DFT results

At the DFT (PBEsol) level, the (001) surface of Ti5MnPt6 [Immm] (5.9 Å film) (remark: doubtful) shows a magnetization M of 0.21 μB per atom.

At the HSE06 hybrid DFT level, a neutral vacant Pt site in PtPd₃In₄ [R-3m, no. 166] (calculated in a cell of 32 atoms) shows an electronic DOS in a window of about ±0.4 eV centered on the Fermi energy of 0.305 states/eV per atom.

At the DFT-LDA level, a Sb substitutional on Ti in 1T-TiS₂ (1 of 9 replaced) (remark: doubtful: it includes the strain energy of another functional's geometry) shows an energy of substitution of 4.01 eV.

According to r2SCAN meta-GGA, a neutral vacant K site in KMgBi [P4/nmm, no. 129] (calculated in a cell of 24 atoms) (remark: doubtful) has a total magnetization of the cell of 0.332 μB and a largest local spin magnetic moment μ_spin of 0.026 μB.

According to HISS, Co₃CuAu₅In₆ [Cm, no. 8] (well-separated dopants) (remark: doubtful) has a total magnetization of the cell of 11.99 μB.

At the r2SCAN meta-GGA level, Sc₄ZrTaCo₆ [I4/mmm, no. 139] shows a magnetization M of 0.29 μB per atom.

At the r2SCAN meta-GGA level, the CaCu₄Zn₂(101) surface [I4/mmm, no. 139] (film thickness 3.9 Å) shows a computed band gap E_g of 0.00 eV.

According to rVV10, a 2D slab of La₂GeI₂ [P-3m1, no. 164] (2-layer slab) (remark: doubtful) has a harmonic mean of the directional hole effective masses of 0.319 m₀.